Simulation summary

Pt (110)
functional: PBEsol
εd − EF of surface-layer Pt: -2.26 eV

pseudomorphic platinum film two atomic layers thick on (0001)-oriented ruthenium
functional: r2SCAN+rVV10
remark: the added element's arrangement is assumed
εd − EF of surface-layer Pt: -2.40 eV